First-principles data

Q: What does DFT (PBEsol) give for Ag7Al3 (P-1, no. 2)?
A: The density of states within about 0.4 eV of the Fermi level is 0.261 states/eV per atom.

Q: What does PET-OMat-S (machine-learned potential) give for a neutral Ru vacancy in ZrRuPdGa (I-4m2) (32-atom cell, from the pure elements)?
A: The formation energy is 1.1 eV.

Q: What does r2SCAN+rVV10 give for a neutral Zr vacancy in ZrMoS2Te2 (P3m1) (24-atom cell)?
A: The density of states within about 0.4 eV of the Fermi level is 0.252 states/eV per atom.

Q: What does r2SCAN+rVV10 give for a (101)-oriented SrNi4In2 surface (I4/mcm, no. 140) (13.8 Å film)?
A: The density of states within about 0.2 eV of the Fermi level is 0.830 states/eV per atom.

Q: What does OFR2 give for a (100)-oriented Nb3Rh7 surface (C2/m, no. 12) (13.7 Å film)?
A: The density of states within about 0.2 eV of the Fermi level is 0.724 states/eV per atom.

Q: What does v2-sregTM give for Sb on the Fe site (Sb_Fe) in cubic BaFeO3 (1 in 7)?
A: The density of states within about 0.4 eV of the Fermi level is 0.209 states/eV per atom, the spin polarisation near the Fermi level is -27.14 %, the net spin moment of the cell is 22.87 μB and the largest spin moment on one atom is 3.178 μB.

Task: estimate the HSE06 hybrid DFT result for a neutral vacancy on the S sublattice (V_S) (next to 2 Ta and 1 W) in a sheet of TaWS2Se2 (36-atom cell) (remark: doubtful: the average over energy may be far from the value at the Fermi level itself, and can even change the other way).
Answer: density of states within about 0.4 eV of the Fermi level 0.150 states/eV per atom

Task: estimate the r2SCAN meta-GGA result for In4Al3P5Sb2 (Cm, no. 8).
Answer: lattice constant a 18.15 Å, lattice constant b 4.172 Å and lattice constant c 10.24 Å